Calculated properties

Task: estimate the derived from HSE06, and from the study of self-trapping (r²SCAN+rVV10, with the carrier's self-interaction removed), with any spin-orbit correction result for K4SiSe2S2 in P21212, No. 18.
Answer: calculated band gap, with any spin-orbit shift, less the depth of the self-trapped hole's level 2.21 eV

Q: What does r2SCAN give for a (10-10)-oriented Ca3Si2Te6 surface in P-31c, No. 163?
A: The surface energy is 0.46 J/m2.

Q: What does r²SCAN+U+rVV10 give for the (100) facet of cuprous oxide (Cu2O) in C2/m, No. 12?
A: The ionization energy is 4.89 eV.
Experimentally, Cu2O (Pn-3m) has an ionisation energy of 5.15 eV (photoemission threshold).

Q: What does r2SCAN give for a (210)-oriented Y4Te5 surface in I4/m, No. 87 (slab: large)?
A: The adsorption energy of H by r2SCAN is -1.37 eV, the adsorption energy of N by r2SCAN is -2.11 eV and the adsorption energy of H less that of N by r2SCAN is 0.74 eV.